First-principles data

crystal & system & method & ²⁷Al quadrupolar coupling constant [MHz] & EFG asymmetry (Vxx − Vyy)/Vzz & local spin population from Voronoi analysis [electrons] & l = 0 projected spin population in the atom's PAW sphere [electrons] & spin-up minus spin-down p occupation in the atom's PAW sphere [electrons] & Nd↑ − Nd↓ in the atom's PAW sphere [electrons] \\
\hline
α-aluminium oxide & carbon atom occupying an oxygen lattice site adjacent to interstitial copper, charge 0, spin 1/2, about C1 symmetry, nucleus: Al with 5 O at 1.87 to 2.04 Å and 1 C at 1.97 Å, 3.55 Å from the atom with the most spin & HSE & -13.3 & 0.16 & 0.019 & 0.005 & 0.006 & 0.004 \\
2H-aluminium nitride & magnesium atom occupying an aluminum lattice site adjacent to a magnesium atom occupying an aluminum lattice site, charge 0, spin 1, about Cs symmetry, nucleus: Al with 4 N at 1.89 to 1.90 Å, 5.76 Å from the atom with the most spin & HSE & 1.14 & 0.32 & -0.004 & 0.001 & -0.001 & -0.001 \\